{"compound": "ScInO3", "space_group": "R32, No. 155", "method": "DFT (LDA)", "remark": "doubtful: it includes the strain energy of another functional's geometry", "formation energy per atom [eV/atom]": -2.89}
{"compound": "Ga3Al2PAs4", "space_group": "R3m", "method": "DFT-PBE", "formation energy per atom [eV/atom]": -0.41}
{"compound": "VSi", "space_group": "Fm-3m, No. 225", "method": "SevenNet-0 (machine-learned potential)", "formation energy per atom [eV/atom]": -0.03}
{"compound": "Y3Fe2Ga9", "space_group": "C2/m, No. 12", "method": "DFT-PBE", "formation energy per atom [eV/atom]": -0.47}
{"compound": "BaCoFeAs2", "space_group": "I-4m2", "method": "MACE-MPA-0 (machine-learned potential)", "formation energy per atom [eV/atom]": -0.58}
{"compound": "Ta3CS2", "space_group": "Amm2, No. 38", "method": "r2SCAN+rVV10", "remark": "doubtful: it includes the strain energy of another functional's geometry", "formation energy per atom [eV/atom]": -0.50}
{"compound": "Cu8S5Se3", "space_group": "P3m1, No. 156", "method": "vdW-DF-cx", "remark": "doubtful: it includes the strain energy of another functional's geometry", "formation energy per atom [eV/atom]": -0.10}
{"compound": "BiTe3", "space_group": "R3m, No. 160", "method": "MACE-MPA-0 (machine-learned potential)", "formation energy per atom [eV/atom]": -0.01}
{"compound": "Ba2HfPbO6", "space_group": "P4/mmm", "method": "DFT (r2SCAN)", "remark": "doubtful: it includes the strain energy of another functional's geometry", "formation energy per atom [eV/atom]": -2.84}
{"compound": "SnO2", "space_group": "C2/c", "method": "DFT-PBEsol", "formation energy per atom [eV/atom]": -1.43, "observed": "SnO2 (tetragonal, P42/mnm): formation enthalpy = -580.7 kJ/mol (298 K)"}
{"compound": "Ga2AlSbAs2", "space_group": "I-4m2, No. 119", "method": "DFT-PBEsol", "formation energy per atom [eV/atom]": -0.26}
{"compound": "In2NP", "space_group": "P-4m2", "method": "MACE-MPA-0 (machine-learned potential)", "formation energy per atom [eV/atom]": 0.03}
{"compound": "K3SI", "space_group": "R3, No. 146", "method": "PET-MAD-S 1.6 (machine-learned potential)", "formation energy per atom [eV/atom]": -1.44}
{"compound": "cubic NaWO3", "method": "DFT-PBEsol", "formation energy per atom [eV/atom]": -2.17}
{"compound": "Sc2InAl2N5", "space_group": "C2/c, No. 15", "method": "DFT-PBEsol", "formation energy per atom [eV/atom]": -1.26}
{"compound": "ScPb2TaS6", "space_group": "Fm-3m", "method": "DFT-PBEsol", "remark": "doubtful: it includes the strain energy of another functional's geometry", "formation energy per atom [eV/atom]": -0.82}
{"compound": "Ba2HfZrO6", "space_group": "P4/mmm, No. 123", "method": "MACE-MPA-0 (machine-learned potential)", "formation energy per atom [eV/atom]": -3.45}
{"compound": "NaBCl4", "space_group": "Cmcm", "method": "PBE+D3(BJ)", "formation energy per atom [eV/atom]": -1.38}
{"compound": "Al4PAs3", "space_group": "Pc, No. 7", "method": "DFT-PBE", "formation energy per atom [eV/atom]": -0.52}
{"compound": "HfZrO4", "space_group": "P21, No. 4", "method": "DFT-PBE", "formation energy per atom [eV/atom]": -3.51}
{"compound": "InGa2AlO6", "space_group": "R3, No. 146", "method": "AM05", "remark": "doubtful: it includes the strain energy of another functional's geometry", "formation energy per atom [eV/atom]": -2.06}
{"compound": "Al3AsSb2", "space_group": "P3m1, No. 156", "method": "DFT-PBEsol", "formation energy per atom [eV/atom]": -0.18}
{"compound": "Cs2Cr6O13", "space_group": "C2/m, No. 12", "method": "PBE+U", "formation energy per atom [eV/atom]": -1.97}
{"compound": "HfWN2", "space_group": "P-6, No. 174", "method": "DFT (r2SCAN)", "formation energy per atom [eV/atom]": -1.20}